Computed values

DFT-PBEsol run on zinc-blende gallium monoarsenide, C substituting for As (C_As), charge -1 finished: separation between the carbon atom and each of its 4 nearest gallium atoms = 2.06 Å, C–Ga bond-stretching force constant (4 nearest Ga neighbours) = 6.7 eV/Å²